Computed values

formula  space group  functional  bulk modulus B0 [GPa]
Mn3O5  P-1  r²SCAN+U  160
ZrRuRhIn  F-43m  r2SCAN  191
Cu3NbTe3Se  R3m  r²SCAN+rVV10  39
Mo2MnSe4S2  Cc, no. 9  r²SCAN+rVV10  46
Rb2ZrF6  P-3m1  r2SCAN  28
AuPdBa  P-6m2, no. 187  r2SCAN  56
InZn2Nb  P4/mmm, no. 123  r2SCAN  125
AlCuP2S6  R3, no. 146  r²SCAN+rVV10  37